Calculated properties

Si(SO4)2 (space group #58)
functional: DFT-HSE06
least vertical distance from the electrons' band to the next, near its edge, in HSE06, up to 5 eV: 2.66 eV

ScZrAl19B42 (space group Pm)
functional: DFT-r2SCAN
bulk modulus: 192 GPa

Na2Zn11S12 (space group P-4m2), gap: HSE06, wavelength: 589, thickness: 500
functional: r2SCAN+rVV10 with independent particles and HSE06's gap, at long wavelengths
long-wave refractive index by independent particles: 2.26
long-wave birefringence by independent particles: 0.001

V7Mn6Fe2 (space group P2/m), (110) surface
functional: DFT-r2SCAN
surface energy: 2.23 J/m2

YCo2Al (space group #51)
functional: DFT-r2SCAN
shear modulus: 50 GPa
Young's modulus: 128 GPa

MoZn4In7Sn4Sb15Br(010) slab (space group #1)
functional: r2SCAN+rVV10
surface energy: 0.50 J/m2

TmHfN2 (space group #141)
functional: DFT-r2SCAN
density: 12.53 g/cm³
energy above competing phases: 38 meV/atom
states at Fermi level: 0.22 per eV per atom

Pt12Si5P(001) slab (space group #123)
functional: the study of adsorption in HSE06 (starting from r2SCAN's structures)
adsorption energy of H by HSE06: -0.44 eV
adsorption energy of S by HSE06: -0.08 eV
adsorption energy of H less that of S by HSE06: -0.36 eV

AgZnBeAlTe4 (space group #7), carriers: holes
functional: HSE06 with spin-orbit coupling where it matters, at 300 K
density-of-states mass of the holes in HSE06: 0.48 mₑ

ZrMnFe (space group #74)
functional: DFT-r2SCAN
mean energy of a set of vacancies: 2.76 eV

CuMgBeAlS4 (space group #7), Ni_Cu defect
functional: the study of a defect (r2SCAN, against HSE06's band edges)
defect's formation energy in mid-gap, under the growth that favours it: 0.50 eV

ordered Mg0.25Hg0.75S (space group #215)
functional: r2SCAN+rVV10
energy of formation: -0.55 eV/atom

Ti5O4 (space group I4/m)
functional: DFT-r2SCAN
energy of formation: -2.39 eV/atom

MgZn3Te4 (space group I-42m)
functional: r2SCAN+rVV10
shear modulus: 21 GPa
Young's modulus: 55 GPa

Cu17AlP9(010) slab (space group #25)
functional: DFT-r2SCAN
surface energy: 0.95 J/m2

Zr9Ta7N24 (space group #146)
functional: DFT-r2SCAN
computed band gap: 0.00 eV